Calculated properties

crystal	space group	method	volume [Å³ per atom]
Y-Sc-Ag compound Y$_{3}$ScAg$_{2}$	P4/mmm	PET-MAD-S 1.6 (machine-learned potential)	26